First-principles data

| Formula | Case | Theory | Remark | Transition level above valence band of 4H-SiC (+2/+1) [eV] | Transition level above valence band of 4H-SiC (+1/-1) [eV] |
|---|---|---|---|---|---|
| Si vacancy near the interface of nitrided SiO₂ on the polar faces of 4H-SiC | 3.8 Å into the 4H-SiC from interface 2, the C face, (000-1), of 4H-SiC against nitrided SiO2, at a site bonded to 4 C | TASK | one site in one model; the defect moves or rebonds away from this site; its rebonding leaves an atom further out short of a bond; the same calculation in HSE06 missed its lab check | 0.96 | 1.42 |